According to r²SCAN, CaF6Sn (001) (Fm-3m, No. 225) (12.7 Å thick layer) has an electron affinity of 3.70 eV.
At the r²SCAN level, a neutral B interstitial in Mg5Pt6Ni (Immm) (36-atom cell) shows a density of states within about 0.4 eV of the Fermi level of 0.381 states/eV per atom.
According to r²SCAN, a neutral missing Ga atom (v_Ga) (4-fold site) in gallium(II) iodide (GaI2) (C2, No. 5) (calculated in a cell of 48 atoms) has a net spin moment of the cell of 1 μB and a largest spin moment on one atom of 0.298 μB.
At the optB88-vdW level, InRu2Zn11 (Pmma, No. 51) (middle one of the dopant pairs) shows a density of states within about 0.4 eV of the Fermi level of 0.378 states/eV per atom.
According to GGA-PBEsol, PtSn6Sr2 (P-3m1, No. 164) (remark: without LO-TO splitting) has a top optical phonon of 149 cm⁻¹.
At the optB86b-vdW level, lanthanum antimonide (LaSb) (P4/mmm, No. 123) (remark: doubtful) shows a density of states within about 0.2 eV of the Fermi level of 0.472 states/eV per atom and a mean Fermi velocity of 3.763 10⁵ m/s.
According to HSE06, a (010)-oriented film of Ca2O4V (thickness ≈ 14 Å, indices referred to the ordered cell, Pb substituted for the outermost Ca) (remark: doubtful) has an electron affinity of 3.57 eV.
At the r²SCAN level, Pt5PdGe2Si (Amm2) shows an energy of formation of -0.52 eV per atom.
At the HSE06 level, the (0001) face of manganese metal (Mn) (P6_3/mmc, No. 194) (5.9 Å thick layer) shows a work function of 5.42 eV. In experiments on Mn (I-43m), the work function is 3.95 eV (approximate, photoelectric threshold).
At the r2SCAN+SOC level, Au2SbSr2 (100) (Immm, No. 71) (11.4 Å thick layer) shows a surface energy of 0.67 J/m².
According to r²SCAN, HfZr2Co3 (P-3m1) has a lattice constant a of 4.519 Å and a lattice constant c of 11.08 Å.
According to GAM, RbSe2Ti (001) (C2/c, No. 15) (8.3 Å thick layer) has an electron affinity of 3.76 eV.